Calculated properties

With hybrid DFT (HSE06), we obtain for the monoclinic ZrTiO4(001) surface (#13) (10.2 Å thick) a conduction band minimum below the vacuum level of 3.22 eV.

Calculations on the GaP(110) surface (7.7 Å thick) with SCAN yield a conduction band minimum below the vacuum level of 4.18 eV. When it is measured, the electron affinity is 3.45 eV (single crystal, (110) face, cleaved surface, approximate preliminary value, photoemission).

Calculations on the (010) surface of La3LuO6 (Cm) (3.8 Å film) with r2SCAN+D3(BJ) yield a conduction band minimum below the vacuum level of 1.13 eV.

Calculations on the (100) surface of Al6P3As2Sb (C2) (18.0 Å film) with DFT-PBEsol yield a conduction band minimum below the vacuum level of 4.57 eV.